Calculated properties

Q: What does r2SCAN give for the (11-20) surface of ZnGeN2 (space group R3m) (4.8 Å film)?
A: The surface energy is 1.50 J/m².

Task: estimate the MACE-MPA-0 (machine-learned potential) result for Co3Mo3W2 (space group C2, no. 5).
Answer: volume 13.8 Å³ per atom

Q: What does LDA give for CoNi2Si6 (space group P-3m1, no. 164) (remark: doubtful: it includes the strain energy of another functional's geometry)?
A: The formation energy is -0.45 eV per atom.

Q: What does PBE give for the (11-20) surface plane of C2WZr (space group P-6m2, no. 187) (t_film = 9.1 Å) (remark: doubtful: it includes the strain energy of another functional's geometry)?
A: The surface energy is 2.45 J/m².

Task: estimate the r2SCAN result for AgCu5Sn2 (space group Pmm2, no. 25).
Answer: formation energy 0.06 eV per atom

Q: What does LDA give for CoPt3Ni2 (space group P4/mmm)?
A: The magnetic moment is 0.67 μB per atom.

Q: What does rSCAN give for a neutral Sn-on-Al antisite in AlSnN2H (space group P-6m2) (30-atom cell, from the pure elements) (remark: doubtful: it includes the strain energy of another functional's geometry)?
A: The formation energy is 3.11 eV.

Task: estimate the PBEsol result for the (010) surface of TiPdSi2 (space group Pmc21) (4.8 Å film).
Answer: mean distance to the nearest neighbour 2.412 Å, distance between the film's outermost nuclei 3.966 Å and shortest distance between two atoms 2.352 Å